Simulation summary

Task: estimate the r²SCAN result for Pd diffusion along the Σ11 [1$\bar{1}$0] symmetric tilt boundary with a (113) boundary plane in fcc Ir (remark: this method missed its lab check).
Answer: segregation energy referenced to the solute's lowest-energy site in bulk Ir (negative values favor segregation) -0.23 eV